First-principles data

| Compound | Symmetry | System | Theory | Remark | Result |
|---|---|---|---|---|---|
| NiAs-type CuSn | - | Fe substituting for Sn, 1-in-16 replacement | DFT (r2SCAN) | - | density of states within about 0.4 eV of the Fermi level 0.352 states/eV per atom; spin polarisation near the Fermi level -16.09 %; net spin moment of the cell 3.321 μB; largest spin moment on one atom 3.377 μB |
| BaCaSn | Pnma | (001) slab, slab thickness = 9.6 Å | DFT (r2SCAN) | - | surface energy 0.58 J/m² |
| AgCu₃Pd₂ | - | (101) film, film thickness ~8 Å, {310}-oriented with respect to the parent cubic axes | hybrid DFT (HSE06) | - | work function 4.36 eV |
| Na2CdSTe | P3m1 | (11-20) surface, 11.4 Å film | MS-PBEl | doubtful: it includes the strain energy of another functional's geometry | surface energy 0.30 J/m² |
| Ag₂InMg₈ | Imm2 | (010) slab, slab thickness = 7.1 Å | DFT-LDA | - | density of states within about 0.2 eV of the Fermi level 0.364 states/eV per atom |
| O₆ScTaTi | P4₂nm | - | DFT (PBEsol) | - | volume 11.3 Å³ per atom |
| Ta2AlRh5 | P4/mmm | far pair | DFT (r2SCAN) | - | shortest distance between the two Al atoms 3.691 Å |
| GaAl4P2As3 | Cm | Ge substituting for Al (site 3 of 4), 1 in 12 | DFT (r2SCAN) | - | lattice constant a 13.13 Å; lattice constant b 3.974 Å; lattice constant c 9.658 Å; mean distance from the doped site to its 4 nearest neighbours 2.477 Å; change in volume per atom 0.424 % |
| Cd6SSe4Te | C2 | (100) surface, 6.5 Å film | hybrid DFT (HSE06) | - | ionization energy 6.09 eV |
| AlGe₄La₂Zn₃ | C222 | Si substituting for Ge (site 1 of 3), 1-in-12 replacement | DFT-LDA | - | density of states within about 0.4 eV of the Fermi level 0.422 states/eV per atom |
| LaO₆Sc₂Y | Pmn2₁ | (010) slab, slab thickness = 11.5 Å | DFT (r2SCAN) | - | ionization energy 5.79 eV |
| CrMo₃ | P4/mmm | - | DFT (r2SCAN) | - | mean Fermi velocity 4.439 10⁵ m/s |
| CoSc₅ | C2/m | - | PET-OMat-S (machine-learned potential) | - | volume 21.6 Å³ per atom |
| Ir3Co5 | I-4m2 | - | DFT (PBEsol) | - | volume 11.7 Å³ per atom |
| eta-carbide-type Cu₃OTi₃ | - | Cd substituting for Ti, 1-in-12 replacement | SevenNet-l3i5 (machine-learned potential) | - | substitution energy 1.35 eV |
| HfS₂Se₂Ti | Pm | sheet, thickness of 2 layers | r²SCAN+D3(BJ) | - | electron affinity 5.62 eV |
| MoTa₅W₆ | Immm | - | EAM (force field) | - | lowest optical phonon at the zone centre (negative if imaginary) 86.80 cm⁻¹ |
| ordered GaP₀.₃₇₅As₀.₆₂₅ | P2 | neutral As self-interstitial, simulation box of 32 atoms | DFT-LDA | doubtful: the moment doesn't fit the electron count, so bands are partly filled on this k-mesh | calculated widest gap near the Fermi level 0.258 eV; calculated gap between filled and empty levels 0.000 eV |
| Cs₂Hg₂SnTe₄ | P-1 | neutral Hg monovacancy, simulation box of 36 atoms | DFT (PBEsol) | - | mean outward shift of the defect site's first shell of neighbours 0.022 Å |
| ordered MgS₀.₅Se₀.₅ | Pmmn | (010) slab, slab thickness = 5.3 Å | DFT (PBEsol) | - | mean distance to the nearest neighbour 2.572 Å; distance between the film's outermost nuclei 3.103 Å; shortest distance between two atoms 2.509 Å |
| Al₂B₃InN₆ | Cm | neutral Al monovacancy (4-fold site), simulation box of 36 atoms | DFT (PBEsol) | doubtful: the moment doesn't fit the electron count, so bands are partly filled on this k-mesh | net spin moment of the cell 1.754 μB; largest spin moment on one atom 0.284 μB |
| NiY₂Zn | P4/mmm | - | DFT (r2SCAN) | - | formation energy -0.37 eV per atom |
| Cl₃CrF₃La | Fmm2 | - | DFT (PBEsol) | - | formation energy -2.49 eV per atom |
| U2Co3Ge | P63/mmc | - | DFT (PBEsol) | - | formation energy -0.38 eV per atom |
| CuGe₄Pt₃Y₂ | C222 | Ni substituting for Pt (4-fold site), 1-in-9 replacement | DFT (PBEsol) | - | density of states within about 0.4 eV of the Fermi level 0.434 states/eV per atom |
| PdRh₂Ti₃ | P4/mmm | (110) slab, slab thickness = 8.2 Å | MACE-MPA-0 (machine-learned potential) | - | surface energy 1.78 J/m² |
| MoCr | Cmmm | (010) surface, 12.8 Å film | DFT (r2SCAN) | doubtful: it includes the strain energy of another functional's geometry | surface energy 2.91 J/m² |
| BCMg₄ | P3m1 | - | DFT (r2SCAN) | - | volume 14.7 Å³ per atom |
| Al₆MoZr | P4/mmm | neutral O in an interstitial position, simulation box of 32 atoms | r²SCAN+D3(BJ) | - | density of states within about 0.4 eV of the Fermi level 0.303 states/eV per atom |
| Zr5Ti3N8 | P4/mmm | Nb substituting for Zr (site 3 of 3), 20% Nb | SOGGA | - | density of states within about 0.4 eV of the Fermi level 0.386 states/eV per atom |
| AsF₅Fr₂O | I4mm | (100) slab, slab thickness = 6.4 Å | SCAN | - | ionization energy 5.95 eV |
| Sc6RuP2 | P31m | neutral H interstitial, 27-atom cell | r²SCAN+D3(BJ)-ATM | - | density of states within about 0.4 eV of the Fermi level 0.835 states/eV per atom |